We ran r2SCAN+rVV10 on the band of the wag of SiH2 bonded to two Si (2 modes per cell) at the reacting site before the step H* + H* → H2(g) (with both atoms from the first of two neighbouring top atoms that aren't dimerised (SiH-H and SiH-H); each site atom also has an outer H) on H/Si(001)-(2×1) (2.4 nm² cell) and found that its min. harmonic freq. in the band is 649 cm-1 and its ν̃_harm of the band's highest-wavenumber component is 662 cm-1.